Computed values

crystal & system & theory & remark & scissile Cl–Cl bond length in the transition-state geometry [angstrom] \\
\hline
Cl-terminated Si$_{0.5}$Ge$_{0.5}$(100)-(2×1) with one Cl per dimer atom & etch step Cl2(g) → Cl (held as an anion, near the surface but with no covalent bond to it) + Cl (on a further Ge and a further Si), with the surface's Ge-Si parted (the first reaction of Cl2 near the Si-Ge back bond of (*Ge)2(*GeCl)SiCl), near the site: one Ge that starts bonded to Si at 2.38, Ge at 2.44, Ge at 2.44 and Ge at 2.45 Å, 1.22 nm² cell & r²SCAN+rVV10 & one random arrangement of the alloy & 2.10 \\
Si(110) with a single hydrogen atom chemisorbed on each first-layer silicon atom & etch step Cl2(g) → Cl (on the site's neighbour Si) + Cl (on the site's own Si), with the surface's Si-Si parted (the first reaction of Cl2 near the Si-Si back bond of (*Si)(*SiH)2SiH), 1.25 nm² cell & r²SCAN+rVV10 & - & 2.29 \\